First-principles data

According to PET-OMat-S (machine-learned potential), tetragonal magnesium manganese telluride (MgMnTe2) (P-4m2, No. 115) has a bulk elastic modulus of 37 GPa.
At the DFT-PBEsol level, orthorhombic Rh-Pd-Ni compound RhPd2Ni (Pmm2, No. 25) (on the lattice of CoPd2Ni) shows a magnetic moment of 0.3 μB/atom.
According to DFT (LDA), FeBi (Cmcm) (remark: not the ground state) has a magnetic moment of 0.0 μB/atom.
According to DFT-r2SCAN, L12 Pt3Ag (Pm-3m) (remark: doubtful) has a mean carrier speed at the Fermi energy of 4.134 10⁵ m/s.